crystal	system	functional	remark	result
InN(10-10) clean surface	reaction SiH4(g) → SiH3* + H* (dissociative adsorption; SiH3 goes to the N atom and H to the In atom) at two bonded surface atoms (bare In and bare N), 1.61 nm² surface cell	r2SCAN+rVV10	-	TS distance between the Si and N atoms that become bonded 2.49 angstrom; TS distance between the H and In atoms that become bonded 2.16 angstrom; R(Si-H) in the transition-state geometry, bond broken 1.54 angstrom; lower bound on ν‡ (imaginary mode, absolute value) 128 1/cm
clean (100) surface of TiC	reaction SiMe3(NMe2) → SiMe3* + NMe2* (SiMe3(NMe2) = (dimethylamino)trimethylsilane), 1.21 nm² supercell	r2SCAN+rVV10	-	Si–N separation at the saddle point for the bond that breaks 2.00 angstrom; lower limit on the imaginary-mode wavenumber at the TS 121 1/cm; zero-point correction to the activation energy measured from the separated reactants 0.08 eV
amorphous Si3N4 with 4.3 NH2 and 4.3 NH per nm²	reaction SiH2I2 → SiH2I* + I*, 1.16 nm² cell	r2SCAN+rVV10	one patch of a glass that a learned potential made; the slab has a lower form	Si-N distance at the transition state (a bond that the reaction forms, shorter of two) 2.37 Å; Si-N distance at the transition state (a bond that the reaction forms, longer of two) 2.88 Å; Si–I separation at the saddle point for the bond that breaks 2.56 angstrom; lower limit on the imaginary-mode wavenumber at the TS 59 1/cm